Computed values

r²SCAN+rVV10 with HSE06 band edges run on Ge₂Sb₂Te₅ (0001) (P3̄m1) grown on LaOF (101) (P4/nmm) finished: VBM of Ge₂Sb₂Te₅ relative to LaOF = 2.31 eV, CBM of Ge₂Sb₂Te₅ relative to LaOF = -3.75 eV
r²SCAN+rVV10 run on V(110) on ThO2(111) (fluorite structure) finished: interlayer distance at the interface = 1.45 Å
r²SCAN+rVV10 run on YGa₂ (101̄1) (P6/mmm) on a KTaO₃ (110) (Pm3̄m) substrate, lattice match 2 finished: closest atomic contact across the interface = 1.95 Å, interfacial dipole shift = 0.184 eV
r²SCAN+rVV10 run on SrCl₂ (111) (Fm3̄m) on a ZrCl₂ (0001) (R3m) substrate finished: separation work = 0.169 J m⁻², closest atomic contact across the interface = 3.31 Å, interfacial dipole shift = 0.217 eV
r²SCAN+rVV10 with HSE06 band edges run on CdS (110) (F4̄3m) grown on Ba₃W₂O₉ (011̄2) (R3̄c) finished: VBM of CdS relative to Ba₃W₂O₉ = 1.47 eV, CBM of CdS relative to Ba₃W₂O₉ = -1.34 eV
r²SCAN+rVV10 run on GaN (101̄0) (P6₃mc) on a La₂O₂S (011̄1) (P3̄m1) substrate finished: separation work = 1.09 J m⁻², closest atomic contact across the interface = 1.86 Å, interfacial dipole shift = 0.759 eV
r²SCAN+rVV10 run on Pnma LaScO3(100) on Pnma LaInO3(100) finished: separation work = 2.83 J m⁻², closest atomic contact across the interface = 2.10 Å, interfacial dipole shift = -0.125 eV
r²SCAN+rVV10 run on Li₃P (0001) (P6₃/mmc) on an Y₃TaO₇ (110) (C222₁) substrate finished: separation work = 1.05 J m⁻², closest atomic contact across the interface = 1.81 Å, interfacial dipole shift = -0.769 eV
r2SCAN run on ZrTa2C2 (R-3m) finished: net magnetization = 0.00 Bohr magnetons per atom
r²SCAN+rVV10 with HSE06 band edges run on LuRh₂ (100) (Fd3̄m) on top of CaO (100) (Fm3̄m) (remark: this method failed a lab check: a barrier's change between two metals on one substrate) finished: n-type Schottky barrier height = 1.66 eV, p-type Schottky barrier height = 3.65 eV
r²SCAN+rVV10 run on Pnma Co2Si(001) on P42/nmc ZrO2(101), fit 3 finished: closest atomic contact across the interface = 1.75 Å, interfacial dipole shift = 0.405 eV
r²SCAN+rVV10 run on KF (100) (Fm3̄m) on a K₂MgH₄ (001) (I4/mmm) substrate finished: separation work = 0.193 J m⁻², closest atomic contact across the interface = 2.76 Å, interfacial dipole shift = -0.488 eV